Calculations on Al_Si-Al_Si in silicon-I (charge -1, spin 1/2, about D3d symmetry, nucleus: Si with 4 Si at 2.36 Å, 4.37 Å from the atom with the most spin, mean of 6 alike) with r2SCAN on HSE06 geometries (remark: the isotropic part lacks core polarization) yield an isotropic ²⁹Si hyperfine coupling a of 1.47 MHz and an axial ²⁹Si hyperfine coupling b (A∥ = a + 2b) of -0.21 MHz.